Calculated properties

Q: What does r2SCAN+rVV10 give for the band of the bend of SiH bonded to Ge and two Si (2 modes per cell) at the reacting site after the step GeH3* → GeH* + H2(g) (at two bonded surface atoms (Ge-GeH3 and Ge-H)) on otherwise H-covered Si(110) (1.3 nm² cell) (remark: the product may have lower forms)?
A: The harmonic vibrational frequency (intensity-weighted average) is 635 cm-1 and the harmonic vibrational frequency upon H-to-D isotopic substitution is 475 cm-1.